{"compound": "monoclinic HfPtO4", "space_group": "C2/m", "method": "MS-PBEl", "remark": "doubtful: it includes the strain energy of another functional's geometry", "total energy with respect to the I41md structure [meV atom⁻¹]": 137.4}